We ran r2SCAN+rVV10 on a free-standing (011) film of 8 cation layers cut from polar orthorhombic (Pca21) Hf0.5Zr0.5O2 (polar axis c, Hf and Zr in alternate planes, with 1 × (O added as a peroxide) on each face per 37 Å² cell, faces named by its polarization as cut) (remark: not checked against measurements; the film left that phase as it relaxed, and what it became depends on the search) and found that its d_7,8 (cation layers numbered from the P+ surface) is 1.149 angstrom.